{"formula": "solid Os(C11H18)(cod) (C11H18 has SMILES C=C(CC(C)=C([CH2-])C)[C-](C)C)", "case": "molecular solid in P21/c, primitive cell of 4 formula units, assumed to pack like the corresponding ruthenium compound", "xc": "rev-vdW-DF2", "mean Os-C bond length [Å]": 2.245, "shortest intermolecular d(C···H) [Å]": 2.65, "shortest intermolecular d(H···H) [Å]": 2.11, "shortest intermolecular d(C···C) [Å]": 3.30}